DFT results

1. NiLaO6Br in P312: r2SCAN meta-GGA (remark: not the ground state; doubtful: two programs disagree under PBEsol) volume per atom 12.7 Å³/atom